Simulation summary

Formula; Case; Method; Remark; Result
(Zn, Ge)-codoped w-AlN with Zn on 12.5% and Ge on 12.5% of cation sites; zero external stress, single Al36Zn6Ge6N48 SQS cell, concerted ferroelectric switching via layered hexagonal geometry; r²SCAN+rVV10; -; "average volume per cation in the transition-state structure 20.10 Å^3; c/a at the transition state 1.290; computed energy gap (at the transition state) 1.72 eV"
zinc blende Al0.67Sc0.33N with C on 4.17% of the anion sites and O on 4.17% of the anion sites; stress-free, one quasi-random Al32Sc16C2N44O2 cell; r²SCAN+rVV10; -; cell volume normalized per cation site 23.36 Å^3
polar orthorhombic Hf0.25Zr0.75O2 (space group 29) with cation-site Y at 12.5% and compensating O vacancies on 3.12% of the O sublattice; zero stress, single Zr21Hf7Y4O62 SQS, lowest-energy unconstrained switching path found, 32 f.u. reversed; r²SCAN+rVV10; a more distorted form of the stress-free polar phase is lower; "average volume per cation in the transition-state structure 34.22 Å^3; computed energy gap (at the transition state) 4.29 eV"
(Mg, Mo)-codoped AlN in the rocksalt structure (37.5% and 12.5% of cation sites, respectively); cell and ions relaxed to zero stress, single Al24Mg18Mo6N48 SQS cell; r²SCAN+rVV10; -; cell volume normalized per cation site 18.45 Å^3
(Zn, Ge)-codoped w-AlN with Zn on 8.33% and Ge on 8.33% of cation sites; zero stress, single Al40Zn4Ge4N48 SQS, lowest-energy unconstrained switching path found, 48 f.u. reversed; r²SCAN+rVV10; -; "average volume per cation in the transition-state structure 21.48 Å^3; c/a at the transition state 1.620; computed energy gap (at the transition state) 3.03 eV"
wurtzite Al0.67Sc0.33N with Mg on 4.17% of the cation sites and Hf on 4.17% of the cation sites; stress-free, one quasi-random Al28Sc16Hf2Mg2N48 cell, lowest unconstrained path found for polarization reversal in 48 formula units; r²SCAN+rVV10; -; "average volume per cation in the transition-state structure 22.38 Å^3; c/a at the transition state 1.251; computed energy gap (at the transition state) 1.77 eV"
tetragonal P42/nmc Hf0.5Zr0.5O2 with N occupying 3.12% of anion sites and compensating V_O on 1.56% of O sites; lattice-matched to the polar phase's (111) plane under 0% biaxial strain, own minimum-energy orientation, cation disorder from a single Hf16Zr16O61N2 SQS; r²SCAN+rVV10; -; "cell volume normalized per cation site 33.32 Å^3; mean of the two in-plane normal stresses (positive in tension) 0.7 GPa"
yttrium-doped wurtzite AlN (33.3% of cation sites); (0001) layer, +3% biaxial strain, one quasi-random Al32Y16N48 structure, lowest polarization-inversion path found with no constraint on the path, 48 formula units; r²SCAN+rVV10; -; "average volume per cation in the transition-state structure 25.87 Å^3; c/a at the transition state 1.460; computed energy gap (at the transition state) 2.72 eV"
orthorhombic antipolar ZrO2 (space group No. 61, Pbca) containing lanthanum on 6.25% and tantalum on 6.25% of its cation sites; lattice-matched to the polar phase's (001) plane under +2% biaxial strain, own minimum-energy orientation, cation disorder from a single Zr28La2Ta2O64 SQS; r²SCAN+rVV10; -; "cell volume normalized per cation site 34.94 Å^3; mean of the two in-plane normal stresses (positive in tension) 7.3 GPa"
(In, La)-codoped AlN in the rocksalt structure (8.33% and 8.33% of cation sites, respectively); cell and ions relaxed to zero stress, single Al40In4La4N48 SQS cell; r²SCAN+rVV10; -; cell volume normalized per cation site 19.52 Å^3
orthorhombic antipolar HfO2 (space group No. 61, Pbca) containing yttrium on 12.5% and tungsten on 6.25% of its cation sites; cell and ions relaxed to zero stress, single Hf26Y4W2O64 SQS cell; r²SCAN+rVV10; -; cell volume normalized per cation site 33.44 Å^3
oxygen-deficient ferroelectric o-phase HfO2 (Pca2_1), uncompensated, O-site vacancy fraction 3.12%; Hf32O62 supercell of a (111) film at +2% biaxial strain, uniform switching path through Pbcm with oxygen crossing the cation planes; r²SCAN+rVV10; -; "average volume per cation in the transition-state structure 32.98 Å^3; computed energy gap (at the transition state) 1.91 eV"
layered hexagonal (held flat) AlN with Sr on 8.33% of the cation sites and Si on 8.33% of the cation sites; stress-free, one quasi-random Al40Sr4Si4N48 cell; r²SCAN+rVV10; -; "cell volume normalized per cation site 20.80 Å^3; c-to-a ratio 1.265"
cation-codoped polar orthorhombic ZrO2 containing Y (6.25% of cation sites) and Nb (6.25% of cation sites); +2% biaxially strained (001) film, disorder represented by a single Zr28Y2Nb2O64 SQS, concerted polarization flip along the tetragonal pathway; r²SCAN+rVV10; "the band's highest image may be no saddle; the tetragonal structure is no minimum here, so the path may pass by others"; "average volume per cation in the transition-state structure 35.18 Å^3; computed energy gap (at the transition state) 3.81 eV"
Y-doped tetragonal (P42/nmc) Hf0.75Zr0.25O2 with Y on 12.5% of cation sites and compensating vacancies on 3.12% of O sites; cell and ions relaxed to zero stress, single Hf21Zr7Y4O62 SQS cell; r²SCAN+rVV10; -; cell volume normalized per cation site 33.38 Å^3
(Zn, Ge)-codoped w-AlN with Zn on 4.17% and Ge on 4.17% of cation sites; zero stress, single Al44Zn2Ge2N48 SQS, lowest-energy unconstrained switching path found, 48 f.u. reversed; r²SCAN+rVV10; -; "average volume per cation in the transition-state structure 21.32 Å^3; c/a at the transition state 1.620; computed energy gap (at the transition state) 3.91 eV"
polar orthorhombic Hf0.5Zr0.5O2 (space group 29) with cation-site Gd at 6.25% and compensating O vacancies on 1.56% of the O sublattice; lattice-matched to the polar phase's (001) plane under +2% biaxial strain, own minimum-energy orientation, cation disorder from a single Hf15Zr15Gd2O63 SQS; r²SCAN+rVV10; -; "cell volume normalized per cation site 34.66 Å^3; mean of the two in-plane normal stresses (positive in tension) 5.7 GPa"
wurtzite GaN with Mg on 16.7% of the cation sites and Zr on 16.7% of the cation sites; (0001) film at -2% biaxial strain, one quasi-random Ga32Mg8Zr8N48 cell, uniform polarization reversal through the layered hexagonal structure; r²SCAN+rVV10; -; "average volume per cation in the transition-state structure 23.00 Å^3; c/a at the transition state 1.589; computed energy gap (at the transition state) 2.00 eV"
scandium-doped HfO2, antipolar orthorhombic phase (Pbca), 12.5% of cation sites doped, 3.12% of oxygen sites vacant as compensation; lattice-matched to the polar phase's (111) plane under -2% biaxial strain, own minimum-energy orientation, cation disorder from a single Hf28Sc4O62 SQS; r²SCAN+rVV10; -; "cell volume normalized per cation site 32.35 Å^3; mean of the two in-plane normal stresses (positive in tension) -6.0 GPa"
polar orthorhombic ZrO2 (space group 29) with cation-site In at 6.25% and compensating O vacancies on 1.56% of the O sublattice; 0% biaxially strained (001) film, disorder represented by a single Zr30In2O63 SQS, concerted polarization flip along the tetragonal pathway; r²SCAN+rVV10; -; "average volume per cation in the transition-state structure 34.09 Å^3; computed energy gap (at the transition state) 3.92 eV"
polar orthorhombic (Pca21) Hf0.5Zr0.5O2 with Ge on 6.25% of the cation sites and Ce on 6.25% of the cation sites; stress-free, one quasi-random Hf14Zr14Ge2Ce2O64 cell, uniform polarization reversal with the polar and spacer layers swapping roles; r²SCAN+rVV10; "the band's highest image may be no saddle; another path to the same state is lower"; "average volume per cation in the transition-state structure 35.73 Å^3; computed energy gap (at the transition state) 2.37 eV"
polar orthorhombic HfO2 (space group 29) with cation-site Y at 12.5% and compensating O vacancies on 3.12% of the O sublattice; (111) thin film, in-plane biaxial strain +2%, one Hf28Y4O62 quasirandom supercell, homogeneous ferroelectric switching along the polar/spacer layer-exchange path; r²SCAN+rVV10; -; "average volume per cation in the transition-state structure 34.41 Å^3; computed energy gap (at the transition state) 4.13 eV"
polar orthorhombic (Pca21) ZrO2 with uncompensated vacancies on 1.56% of the O sites; (001) film at +2% biaxial strain, Zr32O63 cell, uniform polarization reversal through the tetragonal structure; r²SCAN+rVV10; -; "average volume per cation in the transition-state structure 34.96 Å^3; computed energy gap (at the transition state) 1.62 eV"
polar orthorhombic ZrO2 (space group 29) with cation-site Lu at 6.25% and compensating O vacancies on 1.56% of the O sublattice; (001) thin film, in-plane biaxial strain -2%, one Zr30Lu2O63 quasirandom supercell, homogeneous ferroelectric switching along the polar/spacer layer-exchange path; r²SCAN+rVV10; -; "average volume per cation in the transition-state structure 33.21 Å^3; computed energy gap (at the transition state) 4.02 eV"
(Mg, Ge)-codoped GaN in the rocksalt structure (12.5% and 12.5% of cation sites, respectively); cell and ions relaxed to zero stress, single Ga36Mg6Ge6N48 SQS cell; r²SCAN+rVV10; -; cell volume normalized per cation site 18.74 Å^3
polar orthorhombic (Pca21) HfO2 with Mg on 6.25% of the cation sites and Ta on 12.5% of the cation sites; stress-free, one quasi-random Hf26Ta4Mg2O64 cell, lowest unconstrained path found for polarization reversal in 32 formula units; r²SCAN+rVV10; the saddle is unconfirmed; "average volume per cation in the transition-state structure 34.72 Å^3; computed energy gap (at the transition state) 4.49 eV"
cation-codoped polar orthorhombic HfO2 containing Al (6.25% of cation sites) and Ta (6.25% of cation sites); (001) film, 0% biaxial strain, Hf28Al2Ta2O64 SQS cell, homogeneous polarization switching via Pbcm with O crossing the cation planes; r²SCAN+rVV10; -; "average volume per cation in the transition-state structure 31.99 Å^3; computed energy gap (at the transition state) 4.21 eV"
lanthanum-doped HfO2, antipolar orthorhombic phase (Pbca), 6.25% of cation sites doped, 1.56% of oxygen sites vacant as compensation; lattice-matched to the polar phase's (111) plane under +3% biaxial strain, own minimum-energy orientation, cation disorder from a single Hf30La2O63 SQS; r²SCAN+rVV10; -; "cell volume normalized per cation site 34.73 Å^3; mean of the two in-plane normal stresses (positive in tension) 8.8 GPa"
GaN, layered hexagonal, buckling suppressed by constraint, cation-site dopants Ca (16.7%) and Hf (16.7%); Ga32Ca8Hf8N48 SQS supercell, one configuration, coherent with wurtzite (0001) at +2% biaxial strain; r²SCAN+rVV10; -; "cell volume normalized per cation site 24.33 Å^3; c-to-a ratio 1.411; mean of the two in-plane normal stresses (positive in tension) -8.2 GPa"
polar orthorhombic Hf0.5Zr0.5O2 (space group 29) with cation-site Sr at 3.12% and compensating O vacancies on 1.56% of the O sublattice; lattice-matched to the polar phase's (001) plane under 0% biaxial strain, own minimum-energy orientation, cation disorder from a single Zr16Hf15SrO63 SQS; r²SCAN+rVV10; -; "cell volume normalized per cation site 33.77 Å^3; mean of the two in-plane normal stresses (positive in tension) 0.0 GPa"
orthorhombic antipolar Hf0.5Zr0.5O2 (space group No. 61, Pbca) containing aluminum on 6.25% and tungsten on 3.12% of its cation sites; cell and ions relaxed to zero stress, single Zr15Hf14Al2WO64 SQS cell; r²SCAN+rVV10; -; cell volume normalized per cation site 32.75 Å^3
cation-codoped polar orthorhombic Hf0.5Zr0.5O2 containing Ge (3.12% of cation sites) and Ti (3.12% of cation sites); stress-free, single Hf15Zr15GeTiO64 special quasirandom structure, collective polarization reversal through the nonpolar tetragonal intermediate; r²SCAN+rVV10; -; "average volume per cation in the transition-state structure 33.52 Å^3; computed energy gap (at the transition state) 3.60 eV"